Computed values

crystal	method	Ga-F distance (reacting bond in the first reactant) [Å]	Ga-F Mayer bond order (reacting bond in the first reactant)	Hirshfeld charge on the Ga in the first reactant [e]	Al-H distance (reacting bond in the second reactant) [Å]	Al-H Mayer bond order (reacting bond in the second reactant)	Hirshfeld charge on the Al in the second reactant [e]
gas-phase ligand exchange between GaHF2 and AlH3 to form GaH2F and AlH2F	ωB97X-D3(BJ)	1.74	1.01	0.68	1.59	0.95	0.49